First-principles data

Task: estimate the ωB97M-V//r²SCAN+rVV10 result for adsorbed CH2 on unpassivated Ge(100) with a p(2×2) buckled-dimer reconstruction (molecular adsorption, coverage 0.78 nm⁻²) (remark: the same calculation in r2SCAN+rVV10 missed its lab check; at best metastable, as a reacted form is lower in r2SCAN+rVV10).
Answer: adsorption energy E_ads (negative = exothermic) -4.14 eV

Task: estimate the r²SCAN+rVV10 result for perovskite-type SrHfO3 in which calcium replaces 2 of the strontium atoms in 8 formula units (one quasi-random atomic arrangement, vanishing stress tensor, symmetry P21/m, pseudo-cubic axes a, b, c from shortest to longest) (remark: this method missed its lab check).
Answer: soft-mode wavenumber along a 196 cm⁻¹, soft phonon frequency for polarization along b 131 cm⁻¹, soft phonon frequency for polarization along c 224 cm⁻¹, a-axis soft-mode contribution normalized to the a-axis ionic dielectric constant 0.17, fractional soft-mode contribution to ε_ion along b 0.19 and soft-mode share of the c-axis lattice permittivity 0.23

Q: What does ωB97M-V//ωB97X-D3(BJ) give for Br⁺ elimination from SiOBr⁺ in vacuum to yield SiO (remark: not checked against measurements)?
A: The energy of dissociation at 0 K is 3.70 eV.

Q: What does PBE0-D3(BJ)//ωB97X-D3(BJ) give for the dipolar dissociation (DD) channel e⁻ + ZrF(OH) → [OH]⁻ + [ZrF]⁺ + e⁻ (gas phase) (remark: not checked against measurements; a ground state's spin is unsure)?
A: The E_th (thermochemical, 0 K) is 10.59 eV.

Task: estimate the transition-state theory on ωB97M-V//PBE0-D3(BJ) result for the gas-phase reaction Rh(MeCp)(C2H4)2 + H2 → RhH(C2H4)2 + MeCpH (remark: not checked against measurements; oxidative addition wasn't searched).
Answer: log10(k′/s⁻¹), with k′ the pseudo-first-order rate constant at 100 Pa co-reactant and 200 °C -15.1, log10(k′/s⁻¹), with k′ the pseudo-first-order rate constant at 100 Pa co-reactant and 300 °C -11.8 and log10(k′/s⁻¹), with k′ the pseudo-first-order rate constant at 100 Pa co-reactant and 400 °C -9.4

Q: What does DFT (r2SCAN) give for RuSi in #221?
A: The Bader charge of Si (on the site beside 8 Ru and 6 Si) is 0.84 e and the Bader charge of Ru (on the site beside 8 Si and 6 Ru) is -0.84 e.

Task: estimate the r²SCAN+rVV10 result for calcium-doped HfO2 in the polar Pca2_1 phase, Ca on 9.38% of cation sites with compensating V_O on 4.69% of O sites (zero stress, one Hf29Ca3O61 special quasirandom structure (SQS)) (remark: the polar phase is strongly distorted; a more distorted form of the stress-free polar phase is lower).
Answer: cell volume per cation 33.51 Å³ and mean displacement of the anions along the polar axis from the cubic fluorite positions 0.185 Å

Q: What does DFT (r2SCAN) give for a Zn atom (with a share of the trapped electrons; neighbours O at 1.91, 2.02 and 2.07 Å; nearest metal Zn at 2.58 Å; 1.79 Å from the defect) at an O vacancy (charge 0; the missing O was bonded to 1 In and 3 Zn; nearest metals Zn at 1.7 Å, Zn at 1.8 Å, Zn at 2.1 Å, In at 2.2 Å and Zn at 2.9 Å) in In-Zn-O in the amorphous phase (In:Zn at. ratio 1:5) (remark: not checked against measurements; a learned potential made the glass; it may ionize in a larger cell; with the core hole its sign may differ)?
A: The Zn 1s BE shift (initial state only) vs. mean Zn BE of the defect-free film is 0.48 eV and the ΔE_B(Zn 1s, initial state) with respect to the same site in the defect-free cell is 0.63 eV.